Compound  Space group  Case  Theory  Remark  Result
Si3Sn  Fmm2  +1.8% shear, axes [100] and [001]  GFN1-xTB (tight binding)  without LO-TO splitting  highest Γ-point phonon frequency 474 cm⁻¹
K2Se4SiZn  I-4  -  PET-MAD-S 1.6 (machine-learned potential)  -  single-crystal elastic constant C44 15.32 GPa; isotropic Poisson ratio (VRH) 0.318; polycrystalline P-wave velocity 3.486 km s⁻¹; isotropic aggregate V_S 1.803 km s⁻¹; elastic Debye temperature θ_D 198.0 K
SnS2  -  sheet  PET-MAD-S 1.6 (machine-learned potential)  -  average two-dimensional elastic modulus E_2D 67.90 N/m
Gd2Ge2Tl15  R-3m  -  PBE+U  -  volume per atom 32.8 Å³ per atom